Computed values

Q: What does r²SCAN+D3(BJ)-ATM give for ZnHg2CdS4 [I-42m]?
A: The calculated widest gap near the Fermi level is 0.789 eV and the calculated gap between filled and empty levels is 0.789 eV.

Q: What does BLYP+U+SOC give for a slab cut parallel to the (100) plane of NiCoLaAs2 (about 8 Å thick)?
A: The net moment is 0.10 μB per atom.

Task: estimate the GGA-PBEsol result for the (11-20) facet of Zn2Zr3La2 [R3m] (10.2 Å film).
Answer: work function 3.24 eV

Task: estimate the r²SCAN+SOC result for W (tungsten) (remark: doubtful).
Answer: density of states within about 0.4 eV of the Fermi level 0.455 states/eV per atom

Q: What does HSE06 give for AlZn2AgTe4 [I-42m]?
A: The calculated widest gap near the Fermi level is 2.001 eV and the calculated gap between filled and empty levels is 2.001 eV.

Task: estimate the LDA result for a neutral S-on-Se antisite defect (S_Se) (site 5 of 5) in a sheet of Sn4TiS5Se5 (30-atom cell) (remark: doubtful).
Answer: electron affinity 5.99 eV

Q: What does r²SCAN give for Ir2Hf2Ca [I4/mmm]?
A: The lattice constant a is 4.444 Å and the lattice constant c is 11.11 Å.

Q: What does SevenNet-0 (machine-learned potential) give for the (10-11) facet of AlB2-type zirconium diboride [P6/mmm] (8.6 Å film)?
A: The surface energy is 2.25 J/m².

Q: What does HSEsol give for the (100) surface of SrCuGaSi2 [I-4m2] (8.5 Å film) (remark: doubtful: it includes the strain energy of another functional's geometry)?
A: The surface energy is 0.94 J/m².

Q: What does LDA give for a Cd atom occupying a Sb lattice site (Cd_Sb) (site 3 of 3) in a sheet of ScSb3Se4Te2 (1 in 6) (remark: doubtful)?
A: The work function is 6.15 eV.

Q: What does HISS give for the (100) surface of TaNiP [Pnma] (6.0 Å film)?
A: The calculated band gap is 0.00 eV.

Task: estimate the MACE-MPA-0 (machine-learned potential) result for GaPtPd5La2 [Cm].
Answer: shear modulus (Hill average) 33.51 GPa, Young's modulus (Hill average) 90.85 GPa, highest zone-centre vibration of the computed cell 241.4 cm⁻¹, energy of mixing from La2Pt6Ga and La2Pd6Ga in the C2/m structure -5.385 meV/atom, Poisson's ratio (Hill average) 0.355 and longitudinal speed of sound in a polycrystal 3.837 km/s

Task: estimate the r²SCAN result for RbMo3Se3 [P63/m].
Answer: volume 24.7 Å³ per atom

Task: estimate the PET-MAD-S 1.6 (machine-learned potential) result for a Hf atom occupying a Ca lattice site (Hf_Ca) in IrCaB [C2/m] (1 in 12) (remark: doubtful).
Answer: substitution energy 0.77 eV

Task: estimate the HSE12s result for the (100) facet of Au6RhZr2 [C2/m] (12.0 Å film).
Answer: calculated band gap 0.00 eV

Task: estimate the r²SCAN result for Mo6V3Nb3Si4 [P1].
Answer: density 7.966 g/cm³, mean distance to the nearest neighbour 2.493 Å, lattice constant a 6.888 Å, lattice constant b 6.890 Å, lattice constant c 6.914 Å and mean distance from V to its 14 nearest neighbours 2.831 Å

Q: What does rMS-RPBEl give for Bi substituting for Te in CdZn2STe2 [C222] (12.5% Bi)?
A: The calculated gap between filled and empty levels is 0.000 eV.

Task: estimate the GGA-PBEsol result for a neutral Ge vacancy in Sr3Ga3Ge2TaO14 [P321] (46-atom cell, from the pure elements).
Answer: defect formation energy 10.39 eV

Task: estimate the PET-OMat-S (machine-learned potential) result for NiLa2 [C2/m].
Answer: shear modulus (Hill average) 10.39 GPa, Young's modulus (Hill average) 27.82 GPa, Poisson's ratio (Hill average) 0.339, longitudinal speed of sound in a polycrystal 2.516 km/s, transverse speed of sound in a polycrystal 1.243 km/s and elastic Debye temperature 137.3 K

Q: What does r²SCAN give for the (100) surface of B2NP [Pmn21] (12.9 Å film)?
A: The surface energy is -0.08 J/m².

Task: estimate the r²SCAN result for a Sc atom occupying a Zr lattice site (Sc_Zr) in ZrLi2K2Te4 [C222] (1 in 4).
Answer: calculated widest gap near the Fermi level 1.750 eV and calculated gap between filled and empty levels 0.000 eV

Q: What does GGA-PBEsol give for Ag7Pd2Ba3 [C2/m]?
A: The density of states within about 0.4 eV of the Fermi level is 0.455 states/eV per atom.

Q: What does MS-PBEl give for the (110) facet of MoWTa [I4mm] (13.5 Å film) (remark: doubtful: it includes the strain energy of another functional's geometry)?
A: The surface energy is 3.13 J/m².

Q: What does GGA-PBEsol give for AlAuTi [I4mm]?
A: The density of states within about 0.2 eV of the Fermi level is 0.549 states/eV per atom and the mean Fermi velocity is 3.965 10⁵ m/s.